formula, space group, system, theory, remark, net spin moment [μB per atom]
NaTiNBr, No. 160, +3% equibiaxial strain in (0001), SCAN, -, 0.25
MnIn2TiO6, No. 187, -1% uniaxial deformation along [11-20], LDA, -, 0.35
FeYAsS, No. 129, ferromagnetic (110) planes stacked antiferromagnetically, PBE, -, 0.00
TiPO3, -, ultrathin sheet, PBEsol, doubtful, 0.19
FeTe, Cmcm, -, PBE, -, 0.00
ordered Ba0.5Ca0.5MnO3, No. 123, -, PBE, not the ground state, 0.60
RbFeAs3O9, P-6c2, -, r2SCAN, -, 0.00
ordered Hf0.5Ti0.5N, No. 187, -, PBEsol, -, 0.17
VCo2Si, No. 225, -, PBEsol, -, 0.67
MnFeGaAs, No. 4, "+2.25% biaxial strain in (010), no Poisson relaxation", r2SCAN, -, 1.11
NiCu, No. 221, -, PBE, -, 0.09
VZrS2Se2, No. 164, -1.5% equibiaxial strain in (0001), PBE+D3(BJ), -, 0.18